Q: What does HSE06 hybrid DFT give for SrPdCu4 in #187?
A: The single-crystal elastic constant C33 is 155.2 GPa, the single-crystal elastic constant C44 is 36.08 GPa, the νH is 0.319, the isotropic aggregate VP is 4.143 km/s, the aggregate shear-wave velocity VS is 2.135 km/s and the θD^el is 277.7 K.

Q: What does DFT (PBEsol) give for BaZrAs2O8 in #147?
A: The single-crystal elastic constant C33 is 73.05 GPa, the single-crystal elastic constant C44 is 36.25 GPa, the νH is 0.156, the isotropic aggregate VP is 3.746 km/s, the aggregate shear-wave velocity VS is 2.391 km/s and the θD^el is 312.3 K.

Q: What does DFT (PBEsol) give for PbSi7 in #146?
A: The single-crystal elastic constant C33 is 139.1 GPa, the single-crystal elastic constant C44 is 51.73 GPa, the νH is 0.222, the isotropic aggregate VP is 5.661 km/s, the aggregate shear-wave velocity VS is 3.385 km/s and the θD^el is 413.2 K.

Task: estimate the BLYP result for PbMgC2O6 in #148.
Answer: single-crystal elastic constant C33 81.03 GPa, single-crystal elastic constant C44 27.61 GPa, νH 0.313, isotropic aggregate VP 5.116 km/s, aggregate shear-wave velocity VS 2.669 km/s and θD^el 382.5 K

Task: estimate the r2SCAN meta-GGA result for LaAu4 in #139.
Answer: single-crystal elastic constant C33 139.0 GPa, single-crystal elastic constant C44 12.43 GPa, νH 0.421, isotropic aggregate VP 3.010 km/s, aggregate shear-wave velocity VS 1.114 km/s and θD^el 134.9 K

Q: What does optPBE-vdW give for GeSb4Se7 in #164?
A: The single-crystal elastic constant C33 is 32.51 GPa, the single-crystal elastic constant C44 is 17.91 GPa and the νH is 0.232.

Q: What does r2SCAN meta-GGA give for CoGa in #166?
A: The single-crystal elastic constant C33 is 369.7 GPa, the single-crystal elastic constant C44 is 75.91 GPa, the highest phonon frequency at q = 0 for the cell used in the calculation is 262.9 1/cm, the νH is 0.310, the isotropic aggregate VP is 5.858 km/s and the aggregate shear-wave velocity VS is 3.074 km/s.

Q: What does DFT (PBEsol) give for Sr2Ir3Au in #166?
A: The single-crystal elastic constant C33 is 222.6 GPa, the single-crystal elastic constant C44 is 61.35 GPa, the isotropically averaged Drude plasma energy is 3.415 eV, the Drude plasma frequency for light polarized in the basal plane is 3.717 eV, the c-axis unscreened plasma energy is 2.712 eV and the orientation-averaged ρλ product is 13.90 10⁻¹⁶ Ω m².

Task: estimate the DFT (PBEsol) result for ordered WGe0.25Si1.75 in #99.
Answer: single-crystal elastic constant C33 533.0 GPa, single-crystal elastic constant C44 204.4 GPa, νH 0.169, isotropic aggregate VP 6.869 km/s, aggregate shear-wave velocity VS 4.336 km/s and θD^el 595.8 K

Q: What does DFT (PBEsol) give for ScNaF4 in #123?
A: The single-crystal elastic constant C33 is 123.4 GPa, the single-crystal elastic constant C44 is 23.31 GPa, the νH is 0.282, the isotropic aggregate VP is 6.394 km/s, the aggregate shear-wave velocity VS is 3.525 km/s and the θD^el is 517.8 K.

Task: estimate the DFT (PBEsol) result for CsAcTeSe in #160.
Answer: single-crystal elastic constant C33 46.97 GPa, single-crystal elastic constant C44 13.86 GPa, νH 0.282, isotropic aggregate VP 2.843 km/s, aggregate shear-wave velocity VS 1.567 km/s and θD^el 151.0 K

Task: estimate the r2SCAN meta-GGA result for BiInO3 in R3c.
Answer: single-crystal elastic constant C33 121.6 GPa, single-crystal elastic constant C44 35.59 GPa, νH 0.344, isotropic aggregate VP 4.061 km/s, aggregate shear-wave velocity VS 1.978 km/s and θD^el 271.3 K